DFT results

Task: estimate the r2SCAN result for Cl diffusion along the Σ3 (111)[1-10] symmetric tilt grain boundary in bcc Mo (remark: this method missed its lab check).
Answer: E(substitutional Cl) − E(most stable Cl state there) 0.00 eV and energy of interstitial or interstitialcy Cl above the most favourable Cl configuration there 0.11 eV

Q: What does PBEsol give for grain boundary diffusion of Cl in bcc W along the Σ3(111)[1-10] symmetric tilt boundary (remark: the same calculation in r2SCAN missed its lab check)?
A: The E(substitutional Cl) − E(most stable Cl state there) is 0.36 eV and the energy of interstitial or interstitialcy Cl above the most favourable Cl configuration there is 0.00 eV.